Calculated properties

At the optB88-vdW+U level, CsRbLi2Zn2O4 (C222, No. 21) (+2% uniaxial strain along [001], other dimensions held) shows a theoretical band gap of 2.66 eV.
At the HISS level, intermetallic Ti3NbIr2 (Cmmm, No. 65) shows a theoretical band gap of 0.00 eV.
At the HSE03 level, ScGa2 (P6/mmm) shows a theoretical band gap of 0.00 eV.
At the r2SCAN level, TiInSeS (R3m, No. 160) (on the lattice of ZrInSeS) shows a theoretical band gap of 0.00 eV.
According to DD-r²SCANH, BaMgAsH (P3m1, No. 156) has a theoretical band gap of 2.90 eV.
According to PBEsol, Fr4ClBr3 (Pm-3m, No. 221) has a theoretical band gap of 3.85 eV.
At the PBEsol level, intermetallic Sc6NiRu2Ir3 (C2/m, No. 12) (+1% uniaxial strain along [010]) shows a theoretical band gap of 0.00 eV.
According to GW (G₀W₀@HSE06), the barium palladium oxide BaPdO3 (P6_3mc, No. 186) (-1.2% uniaxial strain along [11-20]) has a theoretical band gap of 3.86 eV.